Simulation summary

transition-state theory on r2SCAN+rVV10 gives the reaction N-H* + Si2Cl6 → N-Si(SiCl3)Cl2* + HCl (first ligand exchange; SiCl3 = trichlorosilyl) on NH$_{2}$-functionalized α-cristobalite SiO$_{2}$(101) with 4.9 groups/nm² (1.63 nm² cell) (remark: this method missed its lab check on barriers; a higher saddle may lie on the way; the products lie above the transition state; the surface is metastable, as it has a lower form) a log10 of the reaction rate per free site in s⁻¹ from the gas at 1 Torr and 300 °C of 3.5, a log10 of the reaction rate per free site in s⁻¹ from the gas at 1 Torr and 400 °C of 2.8, a log10 of the rate coefficient in s⁻¹ for crossing the barrier out of the adsorbed state at 100 °C of 8.9, a log10 of the rate coefficient in s⁻¹ for crossing the barrier out of the adsorbed state at 200 °C of 9.7, a log10 of the rate coefficient in s⁻¹ for crossing the barrier out of the adsorbed state at 300 °C of 10.3 and a log10 of the rate coefficient in s⁻¹ for crossing the barrier out of the adsorbed state at 400 °C of 10.6.
transition-state theory on HSE06-D3(BJ)//r2SCAN+rVV10 predicts that the reaction SiH2Cl2(g) → SiH2Cl* + Cl* (dissociative adsorption) at the two atoms of one dimer (bare Si and bare Si) on Si(001)-(2×1) with H on the surrounding sites and one C atom in the nearest non-bonded equivalent top-layer site (2.36 nm² cell) (remark: r2SCAN+rVV10 missed its lab check on barriers) has a log10 of the reaction rate per free site in s⁻¹ from the gas at 1 Torr and 400 °C of 4.2, a log10 of the reaction rate per free site in s⁻¹ from the gas at 1 Torr and 600 °C of 3.6, a log10 of the reaction rate per free site in s⁻¹ from the gas at 1 Torr and 800 °C of 3.3, a log10 of the reaction rate per free site in s⁻¹ from the gas at 1 Torr and 1000 °C of 3.0, a log10 of the rate coefficient in s⁻¹ for crossing the barrier out of the adsorbed state at 400 °C of 10.8 and a log10 of the rate coefficient in s⁻¹ for crossing the barrier out of the adsorbed state at 600 °C of 11.0.
transition-state theory on ωB97M-V//r2SCAN+rVV10 predicts that the reaction GeH4(g) → GeH3* + H* (dissociative adsorption) at the two atoms of one dimer (bare Ge and bare Ge) on otherwise hydrogen-covered silicon (001)-(2×1) surface (2.36 nm² cell) (remark: r2SCAN+rVV10 missed its lab check on barriers) has a log10 of the reaction rate per free site in s⁻¹ from the gas at 1 Torr and 400 °C of 0.0, a log10 of the reaction rate per free site in s⁻¹ from the gas at 1 Torr and 600 °C of 0.7, a log10 of the reaction rate per free site in s⁻¹ from the gas at 1 Torr and 800 °C of 1.3, a log10 of the reaction rate per free site in s⁻¹ from the gas at 1 Torr and 1000 °C of 1.7, a log10 of the rate coefficient in s⁻¹ for crossing the barrier out of the adsorbed state at 400 °C of 6.7 and a log10 of the rate coefficient in s⁻¹ for crossing the barrier out of the adsorbed state at 600 °C of 8.0.
transition-state theory on HSE06-D3(BJ)//r2SCAN+rVV10 with a CCSD(T) cluster correction predicts that the reaction N-H* + SiH2I2 → N-SiHI2* + H2 (first ligand exchange) on β-Si$_{3}$N$_{4}$(0001) surface with 6.0 NH$_{2}$/nm² and 6.0 NH/nm² (1.50 nm² cell) (remark: r2SCAN+rVV10 missed its lab check on barriers) has a log10 of the reaction rate per free site (s⁻¹) from the gas phase at 1 Torr and 100 °C of -11.0, a log10 of the reaction rate per free site (s⁻¹) from the gas phase at 1 Torr and 200 °C of -8.7, a log10 of the reaction rate per free site (s⁻¹) from the gas phase at 1 Torr and 300 °C of -7.2, a log10 of the reaction rate per free site (s⁻¹) from the gas phase at 1 Torr and 400 °C of -6.1, a common logarithm of the rate coefficient in s⁻¹ for reaction from the adsorbed state at T = 100 °C of -6.8 and a common logarithm of the rate coefficient in s⁻¹ for reaction from the adsorbed state at T = 200 °C of -2.6.
transition-state theory on ωB97M-V//r2SCAN+rVV10 gives the ligand transfer F* + SiCl4 → Cl* + SiFCl3, which hands Cl to a top In atom (originally bonded to 6 F) on InF$_{3}$(01-12) (1.17 nm² cell) (remark: r2SCAN+rVV10 missed its lab check on barriers) a log10 of the reaction rate per free site (s⁻¹) from the gas at 1 Torr and 150 °C of 1.9, a log10 of the reaction rate per free site (s⁻¹) from the gas at 1 Torr and 250 °C of 1.8, a log10 of the reaction rate per free site (s⁻¹) from the gas at 1 Torr and 350 °C of 1.8, a log10 of the unimolecular rate constant in s⁻¹ at 150 °C, adsorbed state to transition state of 8.2, a log10 of the unimolecular rate constant in s⁻¹ at 250 °C, adsorbed state to transition state of 8.9 and a log10 of the unimolecular rate constant in s⁻¹ at 350 °C, adsorbed state to transition state of 9.5.
transition-state theory on r2SCAN+rVV10 predicts that the reaction Si2H6(g) + H* → SiH3* + SiH4(g) (exchange with a surface group; the molecule's Si atom gives one of its own H atoms to the leaving group, and takes the surface's) at a surface Si atom on H-covered Si(001)-2×1, strained by −3.0% in its plane (2.22 nm² cell) (remark: not checked against measurements) has a log10 of the reaction rate per free site in s⁻¹ from the gas at 1 Torr and 400 °C of -9.4, a log10 of the reaction rate per free site in s⁻¹ from the gas at 1 Torr and 600 °C of -6.6, a log10 of the reaction rate per free site in s⁻¹ from the gas at 1 Torr and 800 °C of -4.8, a log10 of the reaction rate per free site in s⁻¹ from the gas at 1 Torr and 1000 °C of -3.5, a log10 of the rate coefficient in s⁻¹ for crossing the barrier out of the adsorbed state at 400 °C of -0.6 and a log10 of the rate coefficient in s⁻¹ for crossing the barrier out of the adsorbed state at 600 °C of 2.4.
transition-state theory on HSE06-D3(BJ)//r2SCAN+rVV10 gives the reaction GeH4(g) → GeH3* + H* (dissociative adsorption; GeH3 goes to the Ge atom and H to the Si atom) at the two atoms of one dimer (bare Si and bare Ge) on clean (2×1)-reconstructed Si$_{0.75}$Ge$_{0.25}$(001) under −1.0% epitaxial strain, matched to Si (2.36 nm² cell) (remark: r2SCAN+rVV10 missed its lab check on barriers; one random arrangement of the alloy; other bonds change too) a log10 of the reaction rate per free site in s⁻¹ from the gas at 1 Torr and 400 °C of 3.7, a log10 of the reaction rate per free site in s⁻¹ from the gas at 1 Torr and 600 °C of 3.7, a log10 of the reaction rate per free site in s⁻¹ from the gas at 1 Torr and 800 °C of 3.7, a log10 of the reaction rate per free site in s⁻¹ from the gas at 1 Torr and 1000 °C of 3.7, a log10 of the rate coefficient in s⁻¹ for crossing the barrier out of the adsorbed state at 400 °C of 9.3 and a log10 of the rate coefficient in s⁻¹ for crossing the barrier out of the adsorbed state at 600 °C of 10.0.
transition-state theory on RPBE//r2SCAN+rVV10 gives the etch step (*Ge)3GeH + H2O(g) → (*Ge)3Ge(OH) + H2(g) (H2O replacing H) on H-covered Ge(111) with one adatom bound to each topmost Ge (1.25 nm² cell) (remark: r2SCAN+rVV10 missed its lab check on barriers) a log10 of the reaction rate per free site in s⁻¹ from the gas phase at 1 Torr and 25 °C of -27.6, a log10 of the reaction rate per free site in s⁻¹ from the gas phase at 1 Torr and 250 °C of -14.6 and a log10 of the reaction rate per free site in s⁻¹ from the gas phase at 1 Torr and 600 °C of -7.5.
transition-state theory on RPBE//r2SCAN+rVV10 gives the reaction N-AlMe2* + H → N-AlMe(CH2)* + H2 (hydrogen abstraction by a radical; following N-H* + AlMe3 → N-AlMe2* + CH4; the grafted Al is bonded to one N and one NH2 of the surface) on (NH$_{2}$ + H)/AlN(10-10) at a coverage of one NH$_{2}$ on each surface Al and one H on each surface N (0.93 nm² cell) (remark: not checked against measurements) a log10 of the reaction rate per free site (s⁻¹) from the gas phase at 1 Torr and 100 °C of 3.8, a log10 of the reaction rate per free site (s⁻¹) from the gas phase at 1 Torr and 200 °C of 4.1, a log10 of the reaction rate per free site (s⁻¹) from the gas phase at 1 Torr and 300 °C of 4.3 and a log10 of the reaction rate per free site (s⁻¹) from the gas phase at 1 Torr and 400 °C of 4.4.
transition-state theory on r2SCAN+rVV10 gives the reaction CBr4(g) → CBr3* + Br* (dissociative adsorption; CBr3 goes to the P atom and Br to the In atom) at two top atoms that surface each other across a trough (bare In and bare P) on InP(110) surface without adsorbates (1.47 nm² cell) (remark: this method missed its lab check on barriers) a log10 of the reaction rate per free site in s⁻¹ from the gas at 1 Torr and 400 °C of 3.5, a log10 of the reaction rate per free site in s⁻¹ from the gas at 1 Torr and 550 °C of 3.3, a log10 of the reaction rate per free site in s⁻¹ from the gas at 1 Torr and 700 °C of 3.3, a log10 of the rate coefficient in s⁻¹ for crossing the barrier out of the adsorbed state at 400 °C of 9.9, a log10 of the rate coefficient in s⁻¹ for crossing the barrier out of the adsorbed state at 550 °C of 10.6 and a log10 of the rate coefficient in s⁻¹ for crossing the barrier out of the adsorbed state at 700 °C of 11.1.
transition-state theory on rev-vdW-DF2//r2SCAN+rVV10 gives the reaction H(g) + H* → H2(g) (abstraction by a radical) at a surface N atom on H-covered GaN(000-1) (H on three top atoms in four, 1.05 nm² cell) (remark: r2SCAN+rVV10 missed its lab check on barriers) a log10 of the reaction rate per free site in s⁻¹ from the gas at 1 Torr and 700 °C of 5.5.